PET-OMat-S (machine-learned potential) run on CdHg4STe4 (No. 44) finished: mean atomic volume = 34.6 A^3/atom
DFT (PBEsol) run on Zr3Ti3GeSi2 (No. 189), (10-10) face, 18.2 Å film finished: vacuum work function = 3.69 eV
HSE06 hybrid DFT run on Fr8HfZrTe8 (No. 38) finished: formation enthalpy = -1.15 eV/atom
HSE06 hybrid DFT run on YIrZn (No. 157), Cd_Zn center, 1 in 9 finished: density of electronic states g(E) within roughly 0.4 eV on either side of the Fermi level = 0.379 states/eV per atom
DFT-LDA run on VPt3SSe7 (No. 6), neutral Se_Pt center (site 3 of 3), 24-atom cell finished: density of electronic states g(E) within roughly 0.4 eV on either side of the Fermi level = 0.384 states/eV per atom, spin polarization near EF = 36.55 %, net spin magnetization integrated over the cell = 2.832 Bohr magnetons, maximum site-projected spin moment = 1.569 Bohr magnetons
DFT (PBEsol) run on K3Nb2BiO9 (No. 164), neutral V_K center (site 1 of 2), 30-atom cell, from the pure elements (remark: doubtful) finished: formation energy = 4.62 eV
HSE06 hybrid DFT run on Hf2Ge (No. 140) finished: density of electronic states g(E) within roughly 0.4 eV on either side of the Fermi level = 0.280 states/eV per atom
N12 run on Ba2GeO2S2 (No. 11), (010) face, 15.3 Å film finished: VBM depth below vacuum = 5.41 eV
r2SCAN meta-GGA run on Sc4PS2 (No. 63) finished: formation enthalpy = -1.70 eV/atom
HSE06+D3(BJ) run on Sb6S2Te7 (No. 2), neutral S_i center, 30-atom cell finished: theoretical widest DOS gap near the Fermi level EF = 0.394 eV, theoretical energy gap between occupied and unoccupied states = 0.394 eV
r2SCAN meta-GGA run on ZnSnP2 (Fdd2) finished: me* = 0.10 m_e
optPBE-vdW run on V2Mo3 (No. 166), neutral v_Mo center (next to 2 Mo and 6 V), 35-atom cell finished: density of electronic states g(E) within roughly 0.4 eV on either side of the Fermi level = 0.802 states/eV per atom
HSE03 run on Pt2Pd8Sn (No. 2) finished: density of electronic states g(E) within roughly 0.4 eV on either side of the Fermi level = 0.892 states/eV per atom
DFT (PBEsol) run on CsSnS3 (No. 2) finished: mean atomic volume = 31.2 A^3/atom
DFT (PBEsol) run on PdNi2Sn4 (No. 166) (remark: without LO-TO splitting) finished: highest Γ-point phonon frequency = 218 cm^-1
HISS run on Mg3BN3 (No. 123), (110) face, 8.7 Å film finished: VBM depth below vacuum = 4.65 eV